| Compound | Symmetry | Case | Functional | Remark | N_p↑ − N_p↓ in the atom's PAW sphere [electrons] |
|---|---|---|---|---|---|
| monoclinic HfO2 | P21/c | Lu on Hf's site next to interstitial Li, charge +1, spin 1/2, about C1 symmetry, nucleus: O with 3 Hf at 2.05 to 2.15 Å, 2.7 Å from the atom with the most spin | HSE | - | 0.041 |
| monoclinic Ga2O3 | - | Ca–Hf defect pair (Ca_Ga–Hf_Ga), charge +1, spin 1/2, on the Ga site with 6 O at a mean 2.00 Å and the Ga site with 6 O at a mean 2.00 Å, about C1 symmetry, nucleus: O with 3 Ga at 1.86 to 1.95 Å, 2.75 Å from the atom with the most spin | HSE | - | 0.039 |
| monoclinic ZrO2 | - | Si–Sr defect pair (Si_Zr–Sr_Zr), charge -1, spin 1/2, about C1 symmetry, nucleus: O with 1 Si at 1.69 Å, 1 Zr at 2.18 Å and 1 Sr at 2.56 Å, 2.11 Å from the atom with the most spin | HSE | this charge is never the stable one | 0.258 |
| AlN | - | Ge–Y defect pair (Ge_Al–Y_Al), charge 0, spin 1/2, about C1 symmetry, nucleus: N with 3 Al at 1.87 to 1.92 Å and 1 Ge at 1.95 Å, 1.95 Å from the atom with the most spin | HSE | this charge is never the stable one | 0.073 |